Computed values

LaPdCuLi (R3m) by HSE06 (remark: without LO-TO splitting) -> maximum zone-center phonon frequency (no LO-TO splitting) 400 cm⁻¹
Pb2NbN3 (C2/c) by r2SCAN -> calculated density 8.158 g/cc, mean nearest-neighbour distance 2.105 Å, a-axis length 6.119 Å, cell length b 11.14 Å, c-axis lattice parameter 13.12 Å, conventional unit cell angle β 90.02 degrees
In2GaBNP3 (P1) by HSE06 -> average volume per atom 17.4 A^3/atom
Hf2Ta3N4 (P-3m1) by rVV10 (remark: doubtful: it includes the strain energy of another functional's geometry) -> formation energy -1.23 eV per atom
Pt5Al (P4/mmm) by PBEsol -> a-axis length 2.783 Å, c-axis lattice parameter 11.40 Å, calculated density 18.85 g/cc, mean nearest-neighbour distance 2.682 Å
Lu2Co2O3Se2 (I4/mmm) by HSE06 (remark: not the ground state) -> magnetic moment 0.67 Bohr magnetons per atom
KInSe2 (I-42d) by PBEsol -> calculated density 4.041 g/cc, mean nearest-neighbour distance 2.751 Å, a-axis length 7.517 Å, c-axis lattice parameter 9.071 Å, ⟨d_NN⟩ (K site, 4-fold coordination) 3.245 Å
Ga2Al2AsSb3 (Pmm2), Pm order by HSE06 -> ΔE vs. Pmm2 order 1.162 meV per atom